the reaction Al(CH3)2Cl* → Al(CH3)Cl* + CH3* on Al/Sc-terminated Al3Sc(111) precovered with 8.6 CH3 per nm², 1.16 nm² cell by harmonic transition-state theory on RPBE//rev-vdW-DF2 (remark: may be too fast, as any rise to the separated fragments isn't counted) → log10 of the reactive uptake coefficient at 300 °C, excluding site blocking by the layer -34.0
reaction MoCp(CO)2(NO)* → Mo(cyclo[CCHCHCHCH])(CO)2(NO)* + H* on Mo(110) precovered with 11.4 O per nm², A = 1.75 nm² by harmonic transition-state theory on rev-vdW-DF2 (remark: this method missed its lab check on clean surfaces' barriers; the layer has a lower arrangement that the search missed; the layer rearranges into a higher form than its reference, and a lower one may exist; may be too fast, as any rise to the separated fragments isn't counted) → log10 of the reactive uptake coefficient at 300 °C, excluding site blocking by the layer 0.0